First-principles data

When NbZrCrN3 (No. 107) is calculated with PBE, the a-axis length is 3.142 Å, the lattice constant c is 13.20 Å, the density is 7.091 g/cm³ and the average nearest-neighbor distance ⟨dNN⟩ is 2.090 Å.
We ran PET-OMat-S (machine-learned potential) on InGa4P2Sb3 (R3m) (+1.5% biaxial strain in the (0001) plane) and found that its strain-induced change in total energy is 4.410 meV per atom and its average in-plane normal stress (+ tensile, − compressive) is 1.650 GPa.